Computed values

r2SCAN meta-GGA run on S₄SnZn₂ (space group I4̄2m) finished: total magnetic moment per atom = 0.00 Bohr magnetons per atom
HSE06 hybrid DFT run on LaTiO2N (space group I212121) finished: total magnetic moment per atom = 0.00 Bohr magnetons per atom
r2SCAN meta-GGA run on BiCu₃Se₄ (space group I4̄2m) finished: total magnetic moment per atom = 0.00 Bohr magnetons per atom
HSE06 hybrid DFT run on Cl₃RbSr (space group R3̄) finished: total magnetic moment per atom = 0.00 Bohr magnetons per atom
r2SCAN meta-GGA run on AlO₄Ta (space group I4₁md) finished: total magnetic moment per atom = 0.00 Bohr magnetons per atom
r2SCAN meta-GGA run on Al₉Mn₃Sn (space group P6₃/mmc) finished: total magnetic moment per atom = 0.00 Bohr magnetons per atom
r2SCAN meta-GGA run on MgRu₂Si (space group Fm3̄m) finished: total magnetic moment per atom = 0.00 Bohr magnetons per atom
r2SCAN meta-GGA run on Rh₃Sc (space group Pm3̄m) finished: total magnetic moment per atom = 0.00 Bohr magnetons per atom
r2SCANh run on AlGa₂₆N₂₇ (space group Fm3̄m) finished: total magnetic moment per atom = 0.00 Bohr magnetons per atom
r2SCAN meta-GGA run on STi₂Zr (space group P4₂/n) finished: total magnetic moment per atom = 0.00 Bohr magnetons per atom
r2SCAN meta-GGA run on Tb2Ta2C3 (space group C2/m) (remark: 4f moments left out) finished: total magnetic moment per atom = 0.00 Bohr magnetons per atom
r2SCAN meta-GGA run on Fe₁₀O₂₇Sr₁₀ (space group Pmm2) (remark: the magnetic order is undecided) finished: total magnetic moment per atom = 0.00 Bohr magnetons per atom
HSE06+D3 run on SnTe7S16 (space group R-3m) finished: total magnetic moment per atom = 0.00 Bohr magnetons per atom
B3LYP run on As₈BIn₃O₃₂Y₄ (space group I4̄2m) finished: total magnetic moment per atom = 0.00 Bohr magnetons per atom
r2SCAN meta-GGA run on Bi₇CrO₄₈Ru₁₆ (space group P3̄1m) finished: total magnetic moment per atom = 0.00 Bohr magnetons per atom
r2SCAN meta-GGA run on Pt3B (space group P6322) finished: total magnetic moment per atom = 0.00 Bohr magnetons per atom